DFT results

Q: What does PBEsol+DMFT give for a (001) slab of florenskyite (FeTiP) (10.1 Å slab)?
A: The highest long-lived on-site d-electron moment in the paramagnetic (PM) phase is 1.147 μB, the largest equal-time local magnetic moment of any d shell is 1.986 μB and the quasiparticle mass enhancement factor m*/m_b is 2.018.

Q: What does PBEsol+DMFT give for a neutral vacant Se site (site 1 of 3) in PtTiSe₃Te (space group P3m1, no. 156) (supercell size: 24 atoms)?
A: The highest long-lived on-site d-electron moment in the paramagnetic (PM) phase is 0.483 μB and the largest equal-time local magnetic moment of any d shell is 1.555 μB.

Task: estimate the PBEsol+DMFT result for a substitutional Co impurity at the Sb site in permingeatite (Cu₃SbSe₄) (substitution level 1/4).
Answer: highest long-lived on-site d-electron moment in the paramagnetic (PM) phase 1.333 μB and largest equal-time local magnetic moment of any d shell 1.904 μB

Task: estimate the PBEsol+DMFT result for a neutral vacant Ba site in intermetallic BaY₃Ru (space group P6₃/mmc, no. 194) (supercell size: 30 atoms).
Answer: highest long-lived on-site d-electron moment in the paramagnetic (PM) phase 0.015 μB and largest equal-time local magnetic moment of any d shell 1.443 μB

Task: estimate the PBEsol+DMFT result for tetragonal MoCoSr₂O₆ (remark: not the ground state).
Answer: highest long-lived on-site d-electron moment in the paramagnetic (PM) phase 2.806 μB and largest equal-time local magnetic moment of any d shell 2.852 μB

Q: What does PBEsol+DMFT give for a substitutional Ti impurity at the Al site in D03-ordered triiron aluminide (substitution level 1/8)?
A: The highest long-lived on-site d-electron moment in the paramagnetic (PM) phase is 2.382 μB and the largest equal-time local magnetic moment of any d shell is 2.655 μB.

Q: What does PBEsol+DMFT give for a substitutional F impurity at the O site (next to 1 Ni and 3 Sc) in calcium scandium nickel oxide (CaSc₄NiO₈) (space group R3m, no. 160) (substitution level 1/16)?
A: The highest long-lived on-site d-electron moment in the paramagnetic (PM) phase is 1.887 μB and the largest equal-time local magnetic moment of any d shell is 1.923 μB.

Task: estimate the PBEsol+DMFT result for intermetallic Pt₂Ni₃ (110) (space group I4/mmm, no. 139) (7.6 Å slab).
Answer: highest long-lived on-site d-electron moment in the paramagnetic (PM) phase 0.681 μB, largest equal-time local magnetic moment of any d shell 1.058 μB and quasiparticle mass enhancement factor m*/m_b 2.362

Q: What does PBEsol+DMFT give for strontium iron oxide (Sr₃Fe₂O₇) (space group I4/mmm, no. 139)?
A: The highest long-lived on-site d-electron moment in the paramagnetic (PM) phase is 3.737 μB and the largest equal-time local magnetic moment of any d shell is 3.900 μB.

Task: estimate the PBEsol+DMFT result for intermetallic FeNi₆ (112̄0) (space group R3̄, no. 148) (9.8 Å slab).
Answer: highest long-lived on-site d-electron moment in the paramagnetic (PM) phase 2.716 μB and largest equal-time local magnetic moment of any d shell 2.877 μB

Task: estimate the PBEsol+DMFT result for a substitutional Bi impurity at the Co site in Heusler SnCo₂Mn (substitution level 1/16).
Answer: highest long-lived on-site d-electron moment in the paramagnetic (PM) phase 3.609 μB and largest equal-time local magnetic moment of any d shell 3.746 μB

Q: What does PBEsol+DMFT give for intermetallic Y₃Ir₂NiAl₃ (space group P31m, no. 157)?
A: The highest long-lived on-site d-electron moment in the paramagnetic (PM) phase is 0.000 μB and the largest equal-time local magnetic moment of any d shell is 0.998 μB.

Q: What does PBEsol+DMFT give for Ni substituting for Ag in CsAgF3 (space group C2/m) (1 in 6)?
A: The highest long-lived on-site d-electron moment in the paramagnetic (PM) phase is 1.796 μB and the largest equal-time local magnetic moment of any d shell is 1.848 μB.

Q: What does PBEsol+DMFT give for cobalt molybdenum silicide (Co₅MoSi₄) (space group P4/mmm, no. 123)?
A: The highest long-lived on-site d-electron moment in the paramagnetic (PM) phase is 0.254 μB, the largest equal-time local magnetic moment of any d shell is 1.762 μB and the quasiparticle mass enhancement factor m*/m_b is 1.448.

Q: What does PBEsol+DMFT give for intermetallic Fe₅Sn (space group P2/m, no. 10)?
A: The highest long-lived on-site d-electron moment in the paramagnetic (PM) phase is 2.253 μB and the largest equal-time local magnetic moment of any d shell is 2.549 μB.

Task: estimate the PBEsol+DMFT result for intermetallic Co₂Pt₂Ni₃ (space group R3̄m, no. 166).
Answer: highest long-lived on-site d-electron moment in the paramagnetic (PM) phase 1.590 μB, largest equal-time local magnetic moment of any d shell 1.891 μB and quasiparticle mass enhancement factor m*/m_b 4.018

Task: estimate the PBEsol+DMFT result for a sheet of beta-technetium(III) chloride (thickness of 2 layers).
Answer: highest long-lived on-site d-electron moment in the paramagnetic (PM) phase 0.770 μB, largest equal-time local magnetic moment of any d shell 1.681 μB and quasiparticle mass enhancement factor m*/m_b 1.923

Task: estimate the PBEsol+DMFT result for Ir substituting for Si in NiSi2 (space group Fm-3m) (1 in 16).
Answer: highest long-lived on-site d-electron moment in the paramagnetic (PM) phase 0.038 μB and largest equal-time local magnetic moment of any d shell 0.983 μB

Task: estimate the PBEsol+DMFT result for a substitutional Ni impurity at the Pt site in A15 PtNb₃ (space group Pm3̄n, no. 223) (substitution level 1/8).
Answer: highest long-lived on-site d-electron moment in the paramagnetic (PM) phase 0.161 μB and largest equal-time local magnetic moment of any d shell 1.741 μB

Task: estimate the PBEsol+DMFT result for a substitutional N impurity at the O site in Ti₃SiO (space group Cmcm, no. 63) (substitution level 1/6).
Answer: highest long-lived on-site d-electron moment in the paramagnetic (PM) phase 0.118 μB and largest equal-time local magnetic moment of any d shell 1.615 μB

Task: estimate the PBEsol+DMFT result for a substitutional Mg impurity at the Mn site in L21 InPd₂Mn (substitution level 1/8).
Answer: highest long-lived on-site d-electron moment in the paramagnetic (PM) phase 4.037 μB and largest equal-time local magnetic moment of any d shell 4.114 μB

Task: estimate the PBEsol+DMFT result for Pt4NiAg (space group P4/mmm).
Answer: highest long-lived on-site d-electron moment in the paramagnetic (PM) phase 0.391 μB, largest equal-time local magnetic moment of any d shell 1.078 μB and quasiparticle mass enhancement factor m*/m_b 1.308

Q: What does PBEsol+DMFT give for intermetallic VMnAl₂ (110) (space group F4̄3m, no. 216) (8.3 Å slab)?
A: The highest long-lived on-site d-electron moment in the paramagnetic (PM) phase is 2.040 μB and the largest equal-time local magnetic moment of any d shell is 2.731 μB.

Task: estimate the PBEsol+DMFT result for a substitutional C impurity at the N site (site 4 of 8) in chromium hafnium zirconium nitride (Cr₂HfZrN₄) (space group R3m, no. 160) (dopant: C, 4.17%).
Answer: highest long-lived on-site d-electron moment in the paramagnetic (PM) phase 2.372 μB and largest equal-time local magnetic moment of any d shell 2.774 μB

Task: estimate the PBEsol+DMFT result for a (100) film of RuRh8 (about 8 Å thick ({110} on the underlying cubic axes), with Au for the outermost Rh).
Answer: highest long-lived on-site d-electron moment in the paramagnetic (PM) phase 0.390 μB, largest equal-time local magnetic moment of any d shell 1.665 μB and quasiparticle mass enhancement factor m*/m_b 1.256

Q: What does PBEsol+DMFT give for a substitutional Cr impurity at the Cu site in Cu₂MgSiS₄ (space group Pmn2₁, no. 31) (substitution level 1/8)?
A: The highest long-lived on-site d-electron moment in the paramagnetic (PM) phase is 4.700 μB and the largest equal-time local magnetic moment of any d shell is 4.733 μB.

Q: What does PBEsol+DMFT give for Co₂LaAsN (100) (space group Cmcm, no. 63) (3.7 Å slab)?
A: The highest long-lived on-site d-electron moment in the paramagnetic (PM) phase is 0.651 μB, the largest equal-time local magnetic moment of any d shell is 1.587 μB and the quasiparticle mass enhancement factor m*/m_b is 2.066.

Task: estimate the PBEsol+DMFT result for a substitutional Nb impurity at the Ti site in intermetallic TiCo₂Al (space group P4/mmm, no. 123) (substitution level 1/8).
Answer: highest long-lived on-site d-electron moment in the paramagnetic (PM) phase 0.316 μB and largest equal-time local magnetic moment of any d shell 1.719 μB

Task: estimate the PBEsol+DMFT result for CaCuF5 (space group P-1) (remark: not the ground state).
Answer: highest long-lived on-site d-electron moment in the paramagnetic (PM) phase 1.806 μB and largest equal-time local magnetic moment of any d shell 1.851 μB

Task: estimate the PBEsol+DMFT result for RbK2MoSe4 (space group I-42m).
Answer: highest long-lived on-site d-electron moment in the paramagnetic (PM) phase 0.859 μB, largest equal-time local magnetic moment of any d shell 1.894 μB and quasiparticle mass enhancement factor m*/m_b 1.584

Task: estimate the PBEsol+DMFT result for intermetallic CoPd₂ (110) (space group Immm, no. 71) (10.9 Å slab).
Answer: highest long-lived on-site d-electron moment in the paramagnetic (PM) phase 1.931 μB and largest equal-time local magnetic moment of any d shell 2.021 μB

Task: estimate the PBEsol+DMFT result for Br substituting for S (3-fold site) in Ti4GaS8 (space group F-43m) (12.5% Br).
Answer: highest long-lived on-site d-electron moment in the paramagnetic (PM) phase 0.382 μB and largest equal-time local magnetic moment of any d shell 1.558 μB